Simulation summary

| formula | system | functional | remark | O K-edge XAS peak cross-section (1st of 2 peaks) [Mb] | O K-edge absorption cross section at the 2nd of 2 peaks [Mb] |
|---|---|---|---|---|---|
| amorphous InGaZnO4 cooled from the melt at 3 K/ps | O atom (neighbours Ga at 1.80 Å (which has 4 O), In at 2.08 Å (6 O), In at 2.31 Å (5 O)), defect-free, melt-quenched sample 1, broadened by 1 eV, energy scale aligned to the experimental peak of ZnO | r2SCAN with half a core hole | not checked against measurements; a learned potential made the glass | 0.99 | 1.03 |